With SevenNet-0 (machine-learned potential), we obtain for rhombohedral RhPt₃Pd₃ in R-3 a C44 of 47.22 GPa, a Poisson's ratio (Hill) of 0.374, an aggregate compressional wave velocity V_P of 4.197 km s⁻¹, a speed of sound (shear waves, polycrystal) of 1.885 km s⁻¹ and a Θ_D (elastic) of 254.5 K.
Calculations on rhombohedral LuBiO₂ in R-3m with MACE-MPA-0 (machine-learned potential) yield a C44 of 19.76 GPa, a Poisson's ratio (Hill) of 0.345, an aggregate compressional wave velocity V_P of 4.307 km s⁻¹, a speed of sound (shear waves, polycrystal) of 2.097 km s⁻¹ and a Θ_D (elastic) of 269.8 K.
With PET-OMAD-S (machine-learned potential), we obtain for hexagonal Nb₂GaN in P6₃/mmc a C44 of 133.3 GPa, a Poisson's ratio (Hill) of 0.309, an aggregate compressional wave velocity V_P of 5.942 km s⁻¹, a speed of sound (shear waves, polycrystal) of 3.124 km s⁻¹ and a Θ_D (elastic) of 433.8 K.
Calculations on BaPtTeO6 in P312 with SevenNet-l3i5 (machine-learned potential) yield a C44 of 34.11 GPa, a Poisson's ratio (Hill) of 0.343, an aggregate compressional wave velocity V_P of 4.515 km s⁻¹, a speed of sound (shear waves, polycrystal) of 2.208 km s⁻¹ and a Θ_D (elastic) of 293.1 K.
Calculations on LiNbO3-type zinc metastannate in R3c with PBEsol yield a C44 of 73.18 GPa, a Poisson's ratio (Hill) of 0.316, an aggregate compressional wave velocity V_P of 6.495 km s⁻¹, a speed of sound (shear waves, polycrystal) of 3.370 km s⁻¹ and a Θ_D (elastic) of 501.4 K.
Calculations on tetragonal MnCo₅Ga₄ in P4/mmm with MACE-MPA-0 (machine-learned potential) yield a C44 of 115.6 GPa, a Poisson's ratio (Hill) of 0.285, an aggregate compressional wave velocity V_P of 5.739 km s⁻¹, a speed of sound (shear waves, polycrystal) of 3.147 km s⁻¹ and a Θ_D (elastic) of 456.9 K.
Calculations on hexagonal Pd₃C in P6₃22 with PET-OMAD-S (machine-learned potential) yield a C44 of 79.63 GPa, a Poisson's ratio (Hill) of 0.354, an aggregate compressional wave velocity V_P of 5.223 km s⁻¹, a speed of sound (shear waves, polycrystal) of 2.484 km s⁻¹ and a Θ_D (elastic) of 356.4 K.
Calculations on tetragonal V₂Pt₃ in I4/mmm with MEAM (force field) yield a C44 of 156.7 GPa, a Poisson's ratio (Hill) of 0.265, an aggregate compressional wave velocity V_P of 5.380 km s⁻¹, a speed of sound (shear waves, polycrystal) of 3.041 km s⁻¹ and a Θ_D (elastic) of 414.6 K.
With MACE-MPA-0 (machine-learned potential), we obtain for trigonal Co₆Pd in P-3m1 a C44 of 72.50 GPa and a Poisson's ratio (Hill) of 0.301.
Calculations on rhombohedral scandium(III) selenide (Sc₂Se₃) in R-3c with SevenNet-l3i5+D3(BJ) (machine-learned potential) yield a C44 of 27.38 GPa, a maximum zone-centre vibrational frequency of the computational cell of 289.0 cm⁻¹, a Poisson's ratio (Hill) of 0.354, an aggregate compressional wave velocity V_P of 4.788 km s⁻¹, a speed of sound (shear waves, polycrystal) of 2.278 km s⁻¹ and a Θ_D (elastic) of 265.4 K.
With MEAM (force field), we obtain for tetragonal WNi₈ in I4/mmm a C44 of 141.6 GPa, a Poisson's ratio (Hill) of 0.315, an aggregate compressional wave velocity V_P of 5.854 km s⁻¹, a speed of sound (shear waves, polycrystal) of 3.045 km s⁻¹ and a Θ_D (elastic) of 451.6 K.
With MEAM (force field), we obtain for tetragonal Pd₃Ni in I4/mmm a C44 of 77.13 GPa, a Poisson's ratio (Hill) of 0.372, an aggregate compressional wave velocity V_P of 4.835 km s⁻¹, a speed of sound (shear waves, polycrystal) of 2.185 km s⁻¹ and a Θ_D (elastic) of 304.4 K.